Calculated properties

KLi2ZrP2 (P-3m1) | r²SCAN+rVV10 | formation energy: -0.82 eV per atom
Ga2Rh3La (P6/mmm) | r²SCAN+rVV10 | formation energy: -0.87 eV per atom
Sn3SeS2 (P21/m) | vdW-DF-cx | formation energy: -0.49 eV per atom
Cs4K2O6 (Immm) | r²SCAN | formation energy: -1.13 eV per atom